{"compound": "GeIr2Mg", "space_group": "Fm-3m", "method": "a learned potential, on slabs that it relaxed and DFT didn't", "area-weighted surface energy of the Wulff shape (MLIP-relaxed slabs, no DFT relaxation) [J m⁻²]": 1.53, "surface area share of the dominant form in the equilibrium morphology (slabs relaxed by ML potential, not DFT) [%]": 99, "Wulff shape flatness (MLIP-relaxed slabs, no DFT relaxation)": 1, "elongation of the Wulff polyhedron based on surface slabs relaxed by a machine-learned force field instead of DFT": 1, "Wulff particle sphericity Ψ (surface slabs relaxed by a machine-learning force field, not DFT)": 0.91}
{"compound": "Cu3ScTe4Zn", "space_group": "P-43m", "method": "a learned potential, on slabs that it relaxed and DFT didn't", "area-weighted surface energy of the Wulff shape (MLIP-relaxed slabs, no DFT relaxation) [J m⁻²]": 0.52, "surface area share of the dominant form in the equilibrium morphology (slabs relaxed by ML potential, not DFT) [%]": 41, "Wulff shape flatness (MLIP-relaxed slabs, no DFT relaxation)": 1, "elongation of the Wulff polyhedron based on surface slabs relaxed by a machine-learned force field instead of DFT": 1, "Wulff particle sphericity Ψ (surface slabs relaxed by a machine-learning force field, not DFT)": 0.97}
{"compound": "CaFe3Ga2", "space_group": "P6/mmm", "method": "a learned potential, on slabs that it relaxed and DFT didn't", "area-weighted surface energy of the Wulff shape (MLIP-relaxed slabs, no DFT relaxation) [J m⁻²]": 1.61, "surface area share of the dominant form in the equilibrium morphology (slabs relaxed by ML potential, not DFT) [%]": 31, "Wulff shape flatness (MLIP-relaxed slabs, no DFT relaxation)": 1, "elongation of the Wulff polyhedron based on surface slabs relaxed by a machine-learned force field instead of DFT": 1.24, "Wulff particle sphericity Ψ (surface slabs relaxed by a machine-learning force field, not DFT)": 0.97}
{"compound": "As5Ga2Ru3", "space_group": "I-43m", "method": "a learned potential, on slabs that it relaxed and DFT didn't", "area-weighted surface energy of the Wulff shape (MLIP-relaxed slabs, no DFT relaxation) [J m⁻²]": 1.45, "surface area share of the dominant form in the equilibrium morphology (slabs relaxed by ML potential, not DFT) [%]": 81, "Wulff shape flatness (MLIP-relaxed slabs, no DFT relaxation)": 1, "elongation of the Wulff polyhedron based on surface slabs relaxed by a machine-learned force field instead of DFT": 1, "Wulff particle sphericity Ψ (surface slabs relaxed by a machine-learning force field, not DFT)": 0.97}
{"compound": "Na2CaSi3B3", "space_group": "P63/mcm", "system": "face: (0 0 1)", "method": "a learned potential, on slabs that it relaxed and DFT didn't", "area-weighted surface energy of the Wulff shape (MLIP-relaxed slabs, no DFT relaxation) [J m⁻²]": 1.37, "surface area share of the dominant form in the equilibrium morphology (slabs relaxed by ML potential, not DFT) [%]": 28, "Wulff shape flatness (MLIP-relaxed slabs, no DFT relaxation)": 1.44, "elongation of the Wulff polyhedron based on surface slabs relaxed by a machine-learned force field instead of DFT": 1, "Wulff particle sphericity Ψ (surface slabs relaxed by a machine-learning force field, not DFT)": 0.94, "A({001})/A_total in the Wulff construction (slabs relaxed by MLIP only, not DFT) [%]": 28}
{"compound": "Gd4Ge3NiO13", "space_group": "P6_3", "method": "a learned potential, on slabs that it relaxed and DFT didn't", "area-weighted surface energy of the Wulff shape (MLIP-relaxed slabs, no DFT relaxation) [J m⁻²]": 1.43, "surface area share of the dominant form in the equilibrium morphology (slabs relaxed by ML potential, not DFT) [%]": 39, "Wulff shape flatness (MLIP-relaxed slabs, no DFT relaxation)": 1.21, "elongation of the Wulff polyhedron based on surface slabs relaxed by a machine-learned force field instead of DFT": 1, "Wulff particle sphericity Ψ (surface slabs relaxed by a machine-learning force field, not DFT)": 0.94}
{"compound": "Sc3C2Cl", "space_group": "P63/mmc", "method": "a learned potential, on slabs that it relaxed and DFT didn't", "area-weighted surface energy of the Wulff shape (MLIP-relaxed slabs, no DFT relaxation) [J m⁻²]": 1.21, "surface area share of the dominant form in the equilibrium morphology (slabs relaxed by ML potential, not DFT) [%]": 53, "Wulff shape flatness (MLIP-relaxed slabs, no DFT relaxation)": 2.27, "elongation of the Wulff polyhedron based on surface slabs relaxed by a machine-learned force field instead of DFT": 1, "Wulff particle sphericity Ψ (surface slabs relaxed by a machine-learning force field, not DFT)": 0.80}
{"compound": "K2WMo2O10", "space_group": "P212121", "method": "a learned potential, on slabs that it relaxed and DFT didn't", "area-weighted surface energy of the Wulff shape (MLIP-relaxed slabs, no DFT relaxation) [J m⁻²]": 0.35, "surface area share of the dominant form in the equilibrium morphology (slabs relaxed by ML potential, not DFT) [%]": 62, "Wulff shape flatness (MLIP-relaxed slabs, no DFT relaxation)": 1.22, "elongation of the Wulff polyhedron based on surface slabs relaxed by a machine-learned force field instead of DFT": 1.91, "Wulff particle sphericity Ψ (surface slabs relaxed by a machine-learning force field, not DFT)": 0.84}
{"compound": "CsMgMnSbO6", "space_group": "P-1", "method": "a learned potential, on slabs that it relaxed and DFT didn't", "area-weighted surface energy of the Wulff shape (MLIP-relaxed slabs, no DFT relaxation) [J m⁻²]": 0.77, "surface area share of the dominant form in the equilibrium morphology (slabs relaxed by ML potential, not DFT) [%]": 23, "Wulff shape flatness (MLIP-relaxed slabs, no DFT relaxation)": 1.01, "elongation of the Wulff polyhedron based on surface slabs relaxed by a machine-learned force field instead of DFT": 1.58, "Wulff particle sphericity Ψ (surface slabs relaxed by a machine-learning force field, not DFT)": 0.90}
{"compound": "BrLa2Ni2", "space_group": "P-6m2", "method": "a learned potential, on slabs that it relaxed and DFT didn't", "area-weighted surface energy of the Wulff shape (MLIP-relaxed slabs, no DFT relaxation) [J m⁻²]": 0.85, "surface area share of the dominant form in the equilibrium morphology (slabs relaxed by ML potential, not DFT) [%]": 37, "Wulff shape flatness (MLIP-relaxed slabs, no DFT relaxation)": 1.91, "elongation of the Wulff polyhedron based on surface slabs relaxed by a machine-learned force field instead of DFT": 1, "Wulff particle sphericity Ψ (surface slabs relaxed by a machine-learning force field, not DFT)": 0.90}
{"compound": "Mo2ScW", "space_group": "P4/nmm", "method": "a learned potential, on slabs that it relaxed and DFT didn't", "area-weighted surface energy of the Wulff shape (MLIP-relaxed slabs, no DFT relaxation) [J m⁻²]": 1.92, "surface area share of the dominant form in the equilibrium morphology (slabs relaxed by ML potential, not DFT) [%]": 53, "Wulff shape flatness (MLIP-relaxed slabs, no DFT relaxation)": 2.35, "elongation of the Wulff polyhedron based on surface slabs relaxed by a machine-learned force field instead of DFT": 1, "Wulff particle sphericity Ψ (surface slabs relaxed by a machine-learning force field, not DFT)": 0.80}
{"compound": "As3In5Te2", "space_group": "P3m1", "method": "a learned potential, on slabs that it relaxed and DFT didn't", "area-weighted surface energy of the Wulff shape (MLIP-relaxed slabs, no DFT relaxation) [J m⁻²]": 0.42, "surface area share of the dominant form in the equilibrium morphology (slabs relaxed by ML potential, not DFT) [%]": 50, "Wulff shape flatness (MLIP-relaxed slabs, no DFT relaxation)": 2.02, "elongation of the Wulff polyhedron based on surface slabs relaxed by a machine-learned force field instead of DFT": 1, "Wulff particle sphericity Ψ (surface slabs relaxed by a machine-learning force field, not DFT)": 0.83}
{"compound": "Cs2Cu4S12Te3", "space_group": "R3", "method": "a learned potential, on slabs that it relaxed and DFT didn't", "area-weighted surface energy of the Wulff shape (MLIP-relaxed slabs, no DFT relaxation) [J m⁻²]": 0.12, "surface area share of the dominant form in the equilibrium morphology (slabs relaxed by ML potential, not DFT) [%]": 65, "Wulff shape flatness (MLIP-relaxed slabs, no DFT relaxation)": 1, "elongation of the Wulff polyhedron based on surface slabs relaxed by a machine-learned force field instead of DFT": 1.3, "Wulff particle sphericity Ψ (surface slabs relaxed by a machine-learning force field, not DFT)": 0.88}
{"compound": "As2CsRu4Ti2", "space_group": "I4/mmm", "method": "a learned potential, on slabs that it relaxed and DFT didn't", "area-weighted surface energy of the Wulff shape (MLIP-relaxed slabs, no DFT relaxation) [J m⁻²]": 0.89, "surface area share of the dominant form in the equilibrium morphology (slabs relaxed by ML potential, not DFT) [%]": 59, "Wulff shape flatness (MLIP-relaxed slabs, no DFT relaxation)": 3.47, "elongation of the Wulff polyhedron based on surface slabs relaxed by a machine-learned force field instead of DFT": 1, "Wulff particle sphericity Ψ (surface slabs relaxed by a machine-learning force field, not DFT)": 0.74}
{"compound": "Al2AuZr6", "space_group": "P-62m", "system": "face: (0 0 1)", "method": "a learned potential, on slabs that it relaxed and DFT didn't", "area-weighted surface energy of the Wulff shape (MLIP-relaxed slabs, no DFT relaxation) [J m⁻²]": 1.96, "surface area share of the dominant form in the equilibrium morphology (slabs relaxed by ML potential, not DFT) [%]": 34, "Wulff shape flatness (MLIP-relaxed slabs, no DFT relaxation)": 1.05, "elongation of the Wulff polyhedron based on surface slabs relaxed by a machine-learned force field instead of DFT": 1, "Wulff particle sphericity Ψ (surface slabs relaxed by a machine-learning force field, not DFT)": 0.97, "A({001})/A_total in the Wulff construction (slabs relaxed by MLIP only, not DFT) [%]": 4}
{"compound": "Cr3Se3Te", "space_group": "P6_3/m", "method": "a learned potential, on slabs that it relaxed and DFT didn't", "area-weighted surface energy of the Wulff shape (MLIP-relaxed slabs, no DFT relaxation) [J m⁻²]": 0.59, "surface area share of the dominant form in the equilibrium morphology (slabs relaxed by ML potential, not DFT) [%]": 30, "Wulff shape flatness (MLIP-relaxed slabs, no DFT relaxation)": 1, "elongation of the Wulff polyhedron based on surface slabs relaxed by a machine-learned force field instead of DFT": 1.47, "Wulff particle sphericity Ψ (surface slabs relaxed by a machine-learning force field, not DFT)": 0.95}
{"compound": "AlFO5Ti2", "space_group": "I4/m", "method": "a learned potential, on slabs that it relaxed and DFT didn't", "area-weighted surface energy of the Wulff shape (MLIP-relaxed slabs, no DFT relaxation) [J m⁻²]": 0.86, "surface area share of the dominant form in the equilibrium morphology (slabs relaxed by ML potential, not DFT) [%]": 57, "Wulff shape flatness (MLIP-relaxed slabs, no DFT relaxation)": 1, "elongation of the Wulff polyhedron based on surface slabs relaxed by a machine-learned force field instead of DFT": 1.8, "Wulff particle sphericity Ψ (surface slabs relaxed by a machine-learning force field, not DFT)": 0.87}
{"compound": "Cu3O4V", "space_group": "I-42m", "method": "a learned potential, on slabs that it relaxed and DFT didn't", "area-weighted surface energy of the Wulff shape (MLIP-relaxed slabs, no DFT relaxation) [J m⁻²]": 0.52, "surface area share of the dominant form in the equilibrium morphology (slabs relaxed by ML potential, not DFT) [%]": 74, "Wulff shape flatness (MLIP-relaxed slabs, no DFT relaxation)": 1.03, "elongation of the Wulff polyhedron based on surface slabs relaxed by a machine-learned force field instead of DFT": 1, "Wulff particle sphericity Ψ (surface slabs relaxed by a machine-learning force field, not DFT)": 0.91}
{"compound": "Ga3NaTe5", "space_group": "P2_13", "method": "a learned potential, on slabs that it relaxed and DFT didn't", "area-weighted surface energy of the Wulff shape (MLIP-relaxed slabs, no DFT relaxation) [J m⁻²]": 0.35, "surface area share of the dominant form in the equilibrium morphology (slabs relaxed by ML potential, not DFT) [%]": 45, "Wulff shape flatness (MLIP-relaxed slabs, no DFT relaxation)": 1, "elongation of the Wulff polyhedron based on surface slabs relaxed by a machine-learned force field instead of DFT": 1, "Wulff particle sphericity Ψ (surface slabs relaxed by a machine-learning force field, not DFT)": 0.96}
{"compound": "Cs3O11Ti5", "space_group": "P2_1/m", "method": "a learned potential, on slabs that it relaxed and DFT didn't", "area-weighted surface energy of the Wulff shape (MLIP-relaxed slabs, no DFT relaxation) [J m⁻²]": 0.34, "surface area share of the dominant form in the equilibrium morphology (slabs relaxed by ML potential, not DFT) [%]": 64, "Wulff shape flatness (MLIP-relaxed slabs, no DFT relaxation)": 3.41, "elongation of the Wulff polyhedron based on surface slabs relaxed by a machine-learned force field instead of DFT": 1.02, "Wulff particle sphericity Ψ (surface slabs relaxed by a machine-learning force field, not DFT)": 0.68}
{"compound": "Ba4GeO6", "space_group": "R-3c", "method": "a learned potential, on slabs that it relaxed and DFT didn't", "area-weighted surface energy of the Wulff shape (MLIP-relaxed slabs, no DFT relaxation) [J m⁻²]": 0.65, "surface area share of the dominant form in the equilibrium morphology (slabs relaxed by ML potential, not DFT) [%]": 51, "Wulff shape flatness (MLIP-relaxed slabs, no DFT relaxation)": 1, "elongation of the Wulff polyhedron based on surface slabs relaxed by a machine-learned force field instead of DFT": 1.5, "Wulff particle sphericity Ψ (surface slabs relaxed by a machine-learning force field, not DFT)": 0.92}
{"compound": "CsPt3IrTe2S6", "space_group": "P-3m1", "method": "a learned potential, on slabs that it relaxed and DFT didn't", "area-weighted surface energy of the Wulff shape (MLIP-relaxed slabs, no DFT relaxation) [J m⁻²]": 0.43, "surface area share of the dominant form in the equilibrium morphology (slabs relaxed by ML potential, not DFT) [%]": 58, "Wulff shape flatness (MLIP-relaxed slabs, no DFT relaxation)": 3.82, "elongation of the Wulff polyhedron based on surface slabs relaxed by a machine-learned force field instead of DFT": 1, "Wulff particle sphericity Ψ (surface slabs relaxed by a machine-learning force field, not DFT)": 0.70}
{"compound": "B4KP5", "space_group": "P222_1", "method": "a learned potential, on slabs that it relaxed and DFT didn't", "area-weighted surface energy of the Wulff shape (MLIP-relaxed slabs, no DFT relaxation) [J m⁻²]": 0.82, "surface area share of the dominant form in the equilibrium morphology (slabs relaxed by ML potential, not DFT) [%]": 63, "Wulff shape flatness (MLIP-relaxed slabs, no DFT relaxation)": 2.96, "elongation of the Wulff polyhedron based on surface slabs relaxed by a machine-learned force field instead of DFT": 1.15, "Wulff particle sphericity Ψ (surface slabs relaxed by a machine-learning force field, not DFT)": 0.71}
{"compound": "CaHf2S6Sn", "space_group": "P2_1/m", "method": "a learned potential, on slabs that it relaxed and DFT didn't", "area-weighted surface energy of the Wulff shape (MLIP-relaxed slabs, no DFT relaxation) [J m⁻²]": 0.49, "surface area share of the dominant form in the equilibrium morphology (slabs relaxed by ML potential, not DFT) [%]": 36, "Wulff shape flatness (MLIP-relaxed slabs, no DFT relaxation)": 1.59, "elongation of the Wulff polyhedron based on surface slabs relaxed by a machine-learned force field instead of DFT": 1.45, "Wulff particle sphericity Ψ (surface slabs relaxed by a machine-learning force field, not DFT)": 0.85}